First-principles data

B–O scission by aqueous F⁻ in borosilicate glass modeled as the BF2–OSi(OH)3 cluster, 3 further explicit waters, etchant at 1 mol/L, associative path by DLPNO-CCSD(T)/CBS//B3LYP-D4 plus ωB97M-V/SMD solvation (remark: this method missed its lab check; the change with temperature is unreliable; a lower path may exist) -> decadic logarithm of the Eyring–Polanyi rate per bond in s⁻¹ at 80 °C with etchant at 1 mol dm⁻³ -7.3
Ge (Fd-3m) with Tl on 1.56% of the Ge sites (6.8×10²⁰ cm⁻³), periodic array of neutral dopants, at the undoped r2SCAN lattice, no spin-orbit coupling, conduction band edge taken at L by TASK on r²SCAN geometries (remark: not checked against measurements) -> p/N_A 1
Mn substituting for Ir at the Σ3 (112)[1-10] symmetric tilt grain boundary in IrAl with the CsCl structure, most stable site, one solute atom per 0.88 nm² by r²SCAN -> solute-to-nearest-Ir distance for the Mn solute 2.59 Å, solute-to-nearest-Al distance for the Mn solute 2.61 Å, QTAIM charge of the Mn solute 0.39 e, Hirshfeld magnetic moment of the Mn solute 3.75 μ_B, manganese solute atomic volume from Voronoi analysis 14.3 Å3
the gas-phase oxidative addition Ir(MeCp) + SiH2Cl2 → Ir(SiH2Cl)(MeCp)Cl by r²SCAN-D4//ωB97X-D3(BJ) (remark: the same calculation in ωB97M-V missed its lab check on transition metals' reaction enthalpies; strong spin-orbit coupling is left out) -> enthalpy change of the reaction at 298 K -326.7 kJ/mol
4H-silicon carbide (space group P6_3mc), Au_i, in its lowest form at each charge by DD-r²SCAN (remark: not checked against measurements) -> lowest principal elastic dipole moment at charge +2 and E_F = E_v (positive sign: defect expands the lattice) 20.7 eV, median eigenvalue of P_ij for q = +2 and E_F = E_v (positive = lattice expansion) 26.8 eV, most positive principal value of the elastic dipole tensor for charge state +2, Fermi level pinned at the VBM (positive for an expansive defect) 28.4 eV
wurtzite gallium(III) nitride (space group P6_3mc), (B_Ga + V_Ga) complex, net spin 3 μB at charge 0 and 2 μB at charge -1, in a metastable form at charge -1 by HSE06 (remark: the spin is unsure; from an extrapolated curve; such barriers missed their lab check, and real ones can be far lower) -> classical hole capture barrier at charge -1 from the configuration coordinate diagram 0.97 eV
zirconium diboride (space group P6/mmm), molybdenum diffusing by the vacancy mechanism, on Zr's site, paired with a vacancy of Zr by PBEsol on r²SCAN geometries -> m_Mo at the TS 0.05 μ_B
Al,Ta co-doped antipolar orthorhombic Pbca Hf0.5Zr0.5O2 with 6.25% Al and 6.25% Ta on the cation sites, stress-free, one quasi-random Hf14Zr14Al2Ta2O64 cell by r²SCAN+rVV10 (remark: not checked against measurements) -> energy above the polar orthorhombic phase (Pca2_1) 4.0 meV per formula unit